First-principles data

With rev-vdW-DF2, we obtain for an isolated sheet of ordered CuS0.5Te0.5 (P4mm, #99) (1L nanosheet) a formation energy of -0.02 eV/atom.